Computed values

hydrogen interstitial (H_i) in a-In-Ga-Zn-O with In:Ga:Zn = 1:4:1, mean over samples / HISS (remark: a learned potential made the glass; not checked against measurements) / position of the (+1/-1) defect level below the bottom of the conduction band (energetically most favourable site for each charge, hydride centres only at -1): -0.13 eV
F on O's site in amorphous In-Ga oxide (In:Ga = 3:1), at an O site originally bonded to Ga at 1.95 Å, In at 2.14 Å, In at 2.26 Å, In at 2.45 Å / HISS (remark: a learned potential made the glass; not checked against measurements; one site in one model; includes a lasting rearrangement of the glass) / (−/+) charge transition level below the CBM: -1.44 eV
Cl on O's site in amorphous InGaZnO4 of low density (5.24 g/cm³), at an O site originally bonded to Zn at 1.99 Å, Zn at 2.00 Å, In at 2.05 Å, In at 2.16 Å / HSE06 (relaxed in HSE06) (remark: a learned potential made the glass; not checked against measurements; one site in one model; the ion has left its site, so it's more like an interstitial near a neutral vacancy; includes a lasting rearrangement of the glass) / (−/+) charge transition level below the CBM: -0.65 eV
O at an interstitial site in amorphous In-Ga oxide (In:Ga = 2:1 at. ratio), at a site where it rests at charge 0 as a peroxide ion, with O bonded to In at 2.26 Å, In at 2.35 Å, and O bonded to Ga at 1.93 Å, In at 2.21 Å, In at 2.40 Å / HSE06 (relaxed in HSE06) (remark: a learned potential made the glass; not checked against measurements, and a related check on crystals missed; one site in one model; includes a lasting rearrangement of the glass) / (2−/−) charge transition level below the CBM: 1.35 eV / (2−/0) charge transition level above the VBM: 1.41 eV / (2−/−) charge transition level above the VBM: 1.27 eV
one N atom replacing one O atom in amorphous In-Ga-Zn oxide (In:Ga:Zn atomic ratio 5:1:3), at an O site originally bonded to Zn at 2.06 Å, In at 2.09 Å, In at 2.12 Å, In at 2.46 Å / HSE06 (relaxed in HSE06) (remark: a learned potential made the glass; not checked against measurements, and a related check on crystals missed; one site in one model) / (0/+) charge transition level below the CBM: 0.75 eV / (−/0) charge transition level below the CBM: 0.42 eV / (−/+) charge transition level above the VBM: 1.50 eV / (0/+) charge transition level above the VBM: 1.33 eV / (−/0) charge transition level above the VBM: 1.66 eV
N on O's site in amorphous In-Zn oxide (In:Zn = 1:2), at an O site originally bonded to Zn at 2.00 Å, In at 2.08 Å, Zn at 2.09 Å, In at 2.09 Å / r2SCAN meta-GGA (remark: a learned potential made the glass; not checked against measurements, and a related check on crystals missed; the RPA puts such levels lower in energy; one site in one model; may include the glass's own relaxation) / (−/+) charge transition level below the CBM: 0.18 eV
V_O defect in amorphous In-Zn oxide, In/Zn = 1/5, 150-atom sample no. 3 / HSE06 hybrid DFT (remark: a learned potential made the glass; not checked against measurements; the RPA puts such levels lower in energy; corrected for the glass's own relaxation) / (+2/0) charge transition level below the conduction band minimum, between the most stable site of each charge state: -0.39 eV
V_O defect in amorphous Ga-Zn oxide, Ga/Zn = 1/1, 162-atom sample no. 6 / HISS (remark: a learned potential made the glass; not checked against measurements) / (+2/0) charge transition level below the conduction band minimum, between the most stable site of each charge state: 0.68 eV
substitutional nitrogen impurity (N_O) in an amorphous oxide of In and Ga in the atomic ratio 1:2, at an O site originally bonded to Ga at 1.88 Å, Ga at 1.91 Å, Ga at 1.95 Å / r2SCAN meta-GGA (remark: a learned potential made the glass; not checked against measurements, and a related check on crystals missed; a single hole may be bound too weakly; one site in one model) / (0/+) charge transition level below the CBM: 0.99 eV / (−/0) charge transition level below the CBM: 0.80 eV / (0/+) charge transition level above the VBM: 0.88 eV / (−/0) charge transition level above the VBM: 1.08 eV
substitutional nitrogen impurity (N_O) in an amorphous oxide of Ga and Zn in the atomic ratio 2:1, at an O site originally bonded to Ga at 1.83 Å, Ga at 1.94 Å, Zn at 2.09 Å / r2SCAN meta-GGA (remark: a learned potential made the glass; not checked against measurements, and a related check on crystals missed; the RPA puts such levels lower in energy; one site in one model; includes a lasting rearrangement of the glass) / (−/+) charge transition level below the CBM: 1.30 eV
one F atom replacing one O atom in amorphous In-Ga-Zn oxide (In:Ga:Zn atomic ratio 1:3:6), at an O site originally bonded to Ga at 1.87 Å, Ga at 1.92 Å, Zn at 2.02 Å, In at 2.42 Å / r2SCAN meta-GGA (remark: a learned potential made the glass; not checked against measurements; one site in one model; may include the glass's own relaxation; the ion has left its site, so it's more like an interstitial near a neutral vacancy) / (−/+) charge transition level below the CBM: -0.69 eV
substitutional fluorine impurity (F_O) in an amorphous oxide of Ga and Zn in the atomic ratio 1:2, at an O site originally bonded to Zn at 1.95 Å, Zn at 1.97 Å, Zn at 2.00 Å, Zn at 2.02 Å / HSE06 (relaxed in HSE06) (remark: a learned potential made the glass; not checked against measurements; one site in one model; includes a lasting rearrangement of the glass) / (−/+) charge transition level below the CBM: -0.69 eV